First-principles data

With HSEsol, we obtain for orthorhombic AlCaSr2O4F (Ima2) a formation energy from the elements of -3.27 eV/atom.
With r²SCAN+rVV10 with independent particles and HSE06's gap, we obtain for Li2V7Si4S16 (P1) (gap: HSE06, wavelength: 589, thickness: 500) a spread of the absorption onset energy E_onset between polarisations of 0.10 eV, an absorption coefficient at 589 nm of 0.00 per μm, a theoretical maximum solar cell efficiency for a film 500 nm thick of 5.7 % and an IPA optical dielectric constant of 5.97.
With r2SCAN, we obtain for tetragonal Mn2LiRbAs2 (P4/nmm) an atomic volume of 22.4 Å³/atom.
Calculations on monoclinic WCuRbCs2SeS4 (P2_1/m) with PBEsol yield an atomic volume of 33.3 Å³/atom.
Calculations on triclinic Ga3Bi2La3O12 (P1) with r2SCAN yield a calculated bandgap of 2.73 eV.
Calculations on trigonal MgCaAsI (P3m1) with r²SCAN+rVV10 yield an atomic volume of 29.5 Å³/atom.
With r2SCAN, we obtain for monoclinic BeAgNaSiS4 (Pc) a bulk modulus of 59 GPa.
With r²SCAN+D4, we obtain for rhombohedral GeSi4As (R-3m) a formation energy from the elements of -0.01 eV/atom.
With r2SCAN, we obtain for orthorhombic FeNbGe2 (Pbam) a calculated density of 8.31 g/cc, an energy relative to competing phases of 55 meV per atom, a cohesive energy E_c of 4.94 eV/atom and a density of states at the Fermi level of 0.44 per eV per atom.
Calculations on Nb4Al4Si7C14 (P3m1) with r2SCAN yield an energy relative to competing phases of 52 meV per atom.
Calculations on orthorhombic Ti2Ge3Si (C222_1) with r2SCAN yield a bulk modulus of 128 GPa.
Calculations on tetragonal Al2Ni3Ge(111) surface (P4/mmm) (without spin polarization) with r2SCAN yield a vacuum work function of 4.80 eV.
With r2SCAN, we obtain for antiferrodistortive TiSrO3 an electronic part of the relative permittivity at the r²SCAN level of 5.65. Experimentally, TiSrO3 (Pm-3m) has an electronic permittivity of 6.1 (refractive index squared).
With r²SCAN+rVV10, we obtain for rhombohedral Na2SiTeO6 (R3) a calculated density of 4.40 g/cc and a cohesive energy E_c of 4.70 eV/atom.
With r²SCANh, we obtain for triclinic W7Sb16O48Te (P1) a net magnetic moment μ of 0.00 μB/atom.
With HSE06, we obtain for cubic Nb2IF4 (Im-3m) a calculated minimum direct energy gap of 1.60 eV.